First-principles data

formula & symmetry & system & functional & remark & result & lab value \\
\hline
ScNi4Cd & F-43m & on the lattice of ScNi4Zn & HISS & - & electronic density of states near the Fermi level (within about 0.2 eV) 0.359 states/eV per atom & - \\
Cu3SbS4 & P-43m & - & LDA & - & electronic density of states near the Fermi level (within about 0.2 eV) 0.271 states/eV per atom & - \\
CrB-type GaSc & - & - & HSE06 & - & electronic density of states near the Fermi level (within about 0.2 eV) 0.653 states/eV per atom; mean Fermi speed 3.578 10⁵ m/s & - \\
Lu2SiSe & P4/mmm & - & MS-B86bl & - & electronic density of states near the Fermi level (within about 0.2 eV) 0.183 states/eV per atom; mean Fermi speed 5.971 10⁵ m/s & - \\
NbTiSe4 & P2/m & -2% biaxial strain parallel to (001) & rVV10 & - & electronic density of states near the Fermi level (within about 0.2 eV) 0.512 states/eV per atom; energy difference ΔE with respect to the unstrained lattice 7.889 meV per atom; average in-plane stress (tensile positive) -2.962 GPa & - \\
Cd2AgZn & P4mm & - & PBEsol & - & electronic density of states near the Fermi level (within about 0.2 eV) 0.281 states/eV per atom; mean Fermi speed 11.06 10⁵ m/s; C11 85.59 GPa; C12 76.97 GPa; C13 80.58 GPa; C33 77.52 GPa & - \\
Al2Cu3Y & Cmmm & - & OFR2 & - & electronic density of states near the Fermi level (within about 0.2 eV) 0.383 states/eV per atom & - \\
Ga2W & R-3m & - & optB88-vdW & - & electronic density of states near the Fermi level (within about 0.2 eV) 0.645 states/eV per atom & - \\
Pd2TiCa & P4/mmm & at the lattice parameters of CaTiNi2 & HSE06 & - & electronic density of states near the Fermi level (within about 0.2 eV) 0.576 states/eV per atom & - \\
Au2Ni4MnMgN2 & I4/mmm & -2% biaxial strain parallel to (100) & r2SCAN & not the ground state & electronic density of states near the Fermi level (within about 0.2 eV) 0.425 states/eV per atom; DOS spin polarization near EF -1.95 %; largest on-site spin moment 3.158 μ_B; energy difference ΔE with respect to the unstrained lattice 8.499 meV per atom; average in-plane stress (tensile positive) -6.084 GPa & - \\
La3As2Sb & P-3m1 & - & PBEsol & - & electronic density of states near the Fermi level (within about 0.2 eV) 0.170 states/eV per atom; shear modulus (VRH average) 37.24 GPa; Young's modulus E in the Hill approximation 94.03 GPa; C11 111.6 GPa; C12 35.15 GPa; C13 50.26 GPa & - \\
La2CaSe3 & P-3m1 & - & HSE06 & - & electronic density of states near the Fermi level (within about 0.2 eV) 0.271 states/eV per atom; shear modulus (VRH average) 34.47 GPa; Young's modulus E in the Hill approximation 87.44 GPa; C11 105.2 GPa; C12 37.50 GPa; C13 46.64 GPa & - \\
AuCa2 & Cmce & -1% uniaxial deformation along [100] & BLYP & - & electronic density of states near the Fermi level (within about 0.2 eV) 0.833 states/eV per atom & - \\
Y4C2SbP & P-6m2 & - & PBEsol & - & electronic density of states near the Fermi level (within about 0.2 eV) 0.324 states/eV per atom; shear modulus (VRH average) 49.59 GPa; Young's modulus E in the Hill approximation 126.6 GPa; C11 148.0 GPa; C12 77.66 GPa; C13 52.91 GPa & - \\
V5Cu & Cmmm & - & PBEsol & - & electronic density of states near the Fermi level (within about 0.2 eV) 1.034 states/eV per atom; shear modulus (VRH average) 57.02 GPa; Young's modulus E in the Hill approximation 155.7 GPa; Poisson's ratio (Voigt–Reuss–Hill average) 0.365; polycrystalline longitudinal sound velocity 6.235 km s⁻¹; transverse elastic wave velocity in the polycrystal 2.871 km s⁻¹ & - \\
CaHfPt2Sn & I-4m2 & - & rev-vdW-DF2 & - & electronic density of states near the Fermi level (within about 0.2 eV) 0.636 states/eV per atom; shear modulus (VRH average) 27.41 GPa; Young's modulus E in the Hill approximation 75.90 GPa; C11 125.8 GPa; C12 94.72 GPa; C13 94.70 GPa & - \\
Al7Co & Fm-3m & at the lattice parameters of CoPd7 & HSE06 & - & electronic density of states near the Fermi level (within about 0.2 eV) 0.376 states/eV per atom; largest on-site spin moment 1.970 μ_B & - \\
Y2AgSi & Amm2 & - & SCAN & - & electronic density of states near the Fermi level (within about 0.2 eV) 0.598 states/eV per atom; mean Fermi speed 2.911 10⁵ m/s & - \\
Heusler Co2MnSi & Fm-3m & +1% biaxial strain parallel to (001) & HSE06 & - & electronic density of states near the Fermi level (within about 0.2 eV) 0.242 states/eV per atom; DOS spin polarization near EF 43.99 %; largest on-site spin moment 3.497 μ_B; energy difference ΔE with respect to the unstrained lattice 2.395 meV per atom; average in-plane stress (tensile positive) 3.297 GPa & unstrained Co2MnSi (L21, Fm-3m): ordered moment = 3.6 μB (for Mn) \\
anti-ThCr2Si2-type BiLa2O2 & - & -0.8% biaxial strain parallel to (001) & r2SCAN & - & electronic density of states near the Fermi level (within about 0.2 eV) 0.150 states/eV per atom; energy difference ΔE with respect to the unstrained lattice 1.297 meV per atom; average in-plane stress (tensile positive) -1.137 GPa & - \\
delafossite CoPdO2 & - & +1.2% biaxial strain parallel to (0001) & r2SCAN & - & electronic density of states near the Fermi level (within about 0.2 eV) 0.126 states/eV per atom; energy difference ΔE with respect to the unstrained lattice 3.728 meV per atom; average in-plane stress (tensile positive) 4.742 GPa & - \\
HfCuAs2 & R-3m & - & BEEF-vdW & - & electronic density of states near the Fermi level (within about 0.2 eV) 0.593 states/eV per atom; mean Fermi speed 4.921 10⁵ m/s & - \\
Ga2InPSb2 & P3m1 & at a pressure of 2 GPa & r2SCAN & - & electronic density of states near the Fermi level (within about 0.2 eV) 0.071 states/eV per atom & - \\
MoRe2S4Se2 & P-6m2 & - & rVV10 & - & electronic density of states near the Fermi level (within about 0.2 eV) 0.646 states/eV per atom; DOS spin polarization near EF 4.24 %; largest on-site spin moment 0.103 μ_B & - \\
SnAuCu & I4/mmm & +4.5% uniaxial deformation along [110] & HSE06 & - & electronic density of states near the Fermi level (within about 0.2 eV) 0.253 states/eV per atom; uniaxial stress σ (positive in tension) 3.261 GPa & - \\
CuAgTi2 & P4mm & - & rVV10 & - & electronic density of states near the Fermi level (within about 0.2 eV) 0.601 states/eV per atom; mean Fermi speed 3.682 10⁵ m/s & - \\
V2CGe & P63/mmc & at 6 GPa & r2SCAN & - & electronic density of states near the Fermi level (within about 0.2 eV) 0.583 states/eV per atom & - \\
InAu4Sc & Cmmm & at the lattice parameters of YAu4In & r2SCAN+SOC & - & electronic density of states near the Fermi level (within about 0.2 eV) 0.346 states/eV per atom & - \\
AlNb & P213 & - & optPBE-vdW & - & electronic density of states near the Fermi level (within about 0.2 eV) 0.875 states/eV per atom & - \\
PdCoTi4 & Cmmm & - & r2SCAN & - & electronic density of states near the Fermi level (within about 0.2 eV) 0.709 states/eV per atom & - \\
TiW2Ga & P4/mmm & - & r2SCAN-L & - & electronic density of states near the Fermi level (within about 0.2 eV) 0.513 states/eV per atom; mean Fermi speed 4.858 10⁵ m/s & - \\
GaFeMn2 & P4/mmm & - & PBEsol+SOC & - & electronic density of states near the Fermi level (within about 0.2 eV) 0.821 states/eV per atom; largest on-site spin moment 1.915 μ_B; max. abs. orbital moment on a single atom 0.043 μ_B & - \\